{"formula": "SiF2I_ad → SiFI_ad + F_ad on PtSi (011) (Si-terminated, axes b < a < c)", "xc": "rev-vdW-DF2", "F-Si distance in the transition state (breaking bond) [Å]": 2.10, "magnitude of the transition state's imaginary frequency (rigid slab) [cm-1]": 60, "net Bader charge on the adsorbate in the transition state [e]": -0.29, "zero-point correction to the forward barrier [eV]": -0.03}
{"formula": "surface step SiF* + H* → HF* + Si* over Si-terminated CoSi2(111)", "xc": "rev-vdW-DF2", "F-Si distance in the transition state (breaking bond) [Å]": 1.98, "F-H distance in the transition state (forming bond) [Å]": 1.16, "magnitude of the transition state's imaginary frequency (rigid slab) [cm-1]": 832, "net Bader charge on the adsorbate in the transition state [e]": 0.18, "zero-point correction to the forward barrier [eV]": -0.10}
{"formula": "SiF* ⟶ F* + Si* dissociation on the Si-terminated (10-12) facet of TaSi2", "xc": "rev-vdW-DF2", "remark": "the surface itself rearranges; the barrier may be too low, as DFT didn't follow the whole path; a much lower path may exist", "F-Si distance in the transition state (breaking bond) [Å]": 2.33, "magnitude of the transition state's imaginary frequency (rigid slab) [cm-1]": 72, "net Bader charge on the adsorbate in the transition state [e]": -0.67, "zero-point correction to the forward barrier [eV]": -0.04}
{"formula": "elementary step *SiF → *F + *Si on the Si-terminated tetragonal WSi2(112) surface", "xc": "rev-vdW-DF2", "remark": "the surface itself rearranges", "F-Si distance in the transition state (breaking bond) [Å]": 1.79, "magnitude of the transition state's imaginary frequency (rigid slab) [cm-1]": 167, "net Bader charge on the adsorbate in the transition state [e]": -0.28, "zero-point correction to the forward barrier [eV]": -0.04}
{"formula": "loss of one F atom from adsorbed SiHF to the Mo(110) surface, leaving SiH* and F*", "xc": "rev-vdW-DF2", "F-Si distance in the transition state (breaking bond) [Å]": 2.17, "magnitude of the transition state's imaginary frequency (rigid slab) [cm-1]": 201, "net Bader charge on the adsorbate in the transition state [e]": -0.66, "zero-point correction to the forward barrier [eV]": -0.01}
{"formula": "the reaction SiFI* → SiI* + F* on Si-terminated IrSi(011) (axes b < a < c)", "xc": "rev-vdW-DF2", "F-Si distance in the transition state (breaking bond) [Å]": 2.12, "magnitude of the transition state's imaginary frequency (rigid slab) [cm-1]": 101, "net Bader charge on the adsorbate in the transition state [e]": 0.16, "zero-point correction to the forward barrier [eV]": -0.02}
{"formula": "decomposition of chemisorbed or physisorbed SiFI to surface-bound SiI and F on Co/Si-terminated CoSi(100)", "xc": "rev-vdW-DF2", "F-Si distance in the transition state (breaking bond) [Å]": 2.04, "magnitude of the transition state's imaginary frequency (rigid slab) [cm-1]": 154, "net Bader charge on the adsorbate in the transition state [e]": -0.39, "zero-point correction to the forward barrier [eV]": -0.03}